Calculated properties

At the r2SCAN+rVV10 level, triclinic C₄H₂₀N₁₈O₂ (#2) shows a field gradient Vzz (O) of -12.3 ×10²¹ V/m², a field gradient's asymmetry (O) of 0.88, a quadrupole coupling size (O) of 7.59 MHz and a highest NQR line (O) of 2.05 MHz.

According to r2SCAN+rVV10, tetragonal K₄InBr₄Cl (#87) has a field gradient Vzz (Cl) of 2.40 ×10²¹ V/m², a field gradient's asymmetry (Cl) of 0.00, a quadrupole coupling size (Cl) of 4.74 MHz and a highest NQR line (Cl) of 2.37 MHz.

At the r2SCAN+rVV10 level, orthorhombic La₃P₂S (#71) shows a field gradient Vzz (P) of -0.28 ×10²¹ V/m², a field gradient's asymmetry (P) of 0.95, a field gradient Vzz (S) of 0.50 ×10²¹ V/m², a field gradient's asymmetry (S) of 0.45, a quadrupole coupling size (S) of 0.841 MHz and a highest NQR line (S) of 0.435 MHz.

According to r2SCAN meta-GGA, orthorhombic BaAg₂AlS₄ (#23) has a field gradient Vzz (Al) of -0.24 ×10²¹ V/m², a field gradient's asymmetry (Al) of 0.87, a quadrupole coupling size (Al) of 0.866 MHz, a highest NQR line (Al) of 0.234 MHz, a field gradient Vzz (S) of -9.01 ×10²¹ V/m² and a field gradient's asymmetry (S) of 0.92.

At the r2SCAN meta-GGA level, monoclinic Sc₆C₂Se₃S (#12) shows a field gradient Vzz (C) of -0.06 ×10²¹ V/m², a field gradient's asymmetry (C) of 0.86, a field gradient Vzz (S) of -0.70 ×10²¹ V/m², a field gradient's asymmetry (S) of 0.09, a quadrupole coupling size (S) of 1.17 MHz and a highest NQR line (S) of 0.588 MHz.

According to r2SCAN meta-GGA, tetragonal Ag₂AlGeS₄ (#82) has a field gradient Vzz (Al) of 0.127 ×10²¹ V/m², a field gradient's asymmetry (Al) of 0.21, a quadrupole coupling size (Al) of 0.450 MHz, a highest NQR line (Al) of 0.134 MHz, a field gradient Vzz (Ge) of -0.88 ×10²¹ V/m² and a field gradient's asymmetry (Ge) of 0.00.

According to r2SCAN+rVV10, cubic Rb₆OSI₂ (#225) has a field gradient Vzz (I) of 0.00 ×10²¹ V/m².

At the r2SCAN meta-GGA level, tetragonal CaAgBiF₆ (#102) shows a field gradient Vzz (Bi) of 10.8 ×10²¹ V/m², a field gradient's asymmetry (Bi) of 0.63, a quadrupole coupling size (Bi) of 110 MHz and a highest NQR line (Bi) of 17.7 MHz.

According to r2SCAN+rVV10, triclinic SnGe₃Cl₈ (#1) has a field gradient Vzz (Sn) of -17.2 ×10²¹ V/m² and a field gradient's asymmetry (Sn) of 0.29.

At the r2SCAN meta-GGA level, U3Fe2C5 (I4/mmm) shows a field gradient Vzz (Fe) of -0.25 ×10²¹ V/m² and a field gradient's asymmetry (Fe) of 0.00.

According to r2SCAN+rVV10, Sr5Sb2O2 (Ima2) has a field gradient Vzz (Sb) of -4.95 ×10²¹ V/m², a field gradient's asymmetry (Sb) of 0.29, a quadrupole coupling size (Sb) of 65.0 MHz and a highest NQR line (Sb) of 19.2 MHz.

At the r2SCAN+rVV10 level, monoclinic RbMgSbSe₃ (#11) shows a field gradient Vzz (Rb) of -2.31 ×10²¹ V/m², a field gradient's asymmetry (Rb) of 0.18, a quadrupole coupling size (Rb) of 7.45 MHz, a highest NQR line (Rb) of 3.74 MHz, a field gradient Vzz (Mg) of 0.54 ×10²¹ V/m² and a field gradient's asymmetry (Mg) of 0.06.